formula, symmetry, theory, result
rhombohedral BaAu2Sn, R-3m, r2SCAN, average Bader volume per Ba atom 27.8 Å3; average Bader volume per Au atom 28.8 Å3; average Bader volume per Sn atom 26.2 Å3
RbZn(HSeO3)2Cl, P2/c, r2SCAN, average Bader volume per Rb atom 26.5 Å3; average Bader volume per Zn atom 10.4 Å3; average Bader volume per H atom 1.6 Å3; average Bader volume per Se atom 16.5 Å3; average Bader volume per Cl atom 34.2 Å3; average Bader volume per O atom 16.1 Å3